{"compound": "ordered CsVI₁.₅Br₁.₅", "space_group": "No. 164", "system": "2 + 2 superlattice", "method": "RPBE", "remark": "not the ground state", "CBM effective mass [m₀]": 1.56}
{"compound": "zinc-blende aluminum phosphide", "space_group": "No. 216", "method": "revPBE", "CBM effective mass [m₀]": 0.34}
{"compound": "ordered In₀.₅Al₀.₂₅Ga₀.₂₅P₀.₅As₀.₅", "space_group": "No. 6", "system": "1 + 1 superlattice", "method": "RPBE", "CBM effective mass [m₀]": 0.05}
{"compound": "Cs2SnPbCl6", "space_group": "P4/mmm", "system": "1 + 1 superlattice", "method": "PBEsol", "CBM effective mass [m₀]": 0.20}
{"compound": "ordered AlSb₀.₅As₀.₅", "space_group": "No. 115", "system": "1 + 1 superlattice", "method": "PBE", "CBM effective mass [m₀]": 0.11}
{"compound": "ordered Al₀.₅Ga₀.₅P", "space_group": "No. 115", "system": "4 + 4 superlattice", "method": "GLLB-SC", "CBM effective mass [m₀]": 0.39}
{"compound": "CsLuSeS", "space_group": "No. 10", "system": "1 + 1 superlattice", "method": "PBEsol", "remark": "doubtful", "CBM effective mass [m₀]": 0.41}
{"compound": "ordered ZrGe₀.₅Si₀.₅O₄", "space_group": "No. 82", "method": "PBEsol", "CBM effective mass [m₀]": 1.79}